crystal	case	method	remark	result
bare Cu(111)	reaction MoO2(acac)2 → MoO2(acac)* + acac* (MoO2(acac)2 = bis(acetylacetonato)dioxomolybdenum), 1.48 nm² cell	r2SCAN+rVV10	crowded by its periodic images; the saddle may be that of another motion	Mo-O distance at the transition state (a bond that the reaction breaks, shorter of two) 3.38 Å; Mo-O distance at the transition state (a bond that the reaction breaks, longer of two) 5.53 Å; lower bound on the transition state's imaginary frequency 39 cm-1
wurtzite CoO(0001) with 5.7 bridging OH per nm² (a model of cobalt's native oxide)	reaction Mo(NtBu)2(NMe2)2 → Mo(NtBu)2(NMe2)* + NMe2* (Mo(NtBu)2(NMe2)2 = bis(tert-butylimido)bis(dimethylamido)molybdenum), 1.40 nm² cell	r2SCAN+rVV10	-	Mo-O distance at the transition state (a bond that the reaction forms) 2.19 Å; N-Co distance at the transition state (a bond that the reaction forms) 1.91 Å; Mo-N distance at the transition state (a bond that the reaction breaks) 3.10 Å; lower bound on the transition state's imaginary frequency 110 cm-1
aminated monoclinic HfO2(001) with 3.8 × 10¹⁴ cm⁻² bridging NH2 and 3.8 × 10¹⁴ cm⁻² bridging OH	reaction MoOCl4 → MoOCl3* + Cl*, surface cell area 1.06 nm²	r2SCAN+rVV10	the saddle may be that of another motion; the slab has a lower form	Mo-O distance at the transition state (a bond that the reaction forms) 1.91 Å; Cl-Hf distance at the transition state (a bond that the reaction forms) 2.74 Å; Mo-Cl distance at the transition state (a bond that the reaction breaks) 2.59 Å; lower bound on the transition state's imaginary frequency 30 cm-1